Simulation summary

r2SCAN meta-GGA gives HoNi₄Au [F4̄3m] an electronic DOS at the Fermi energy of 0.83 per eV per atom.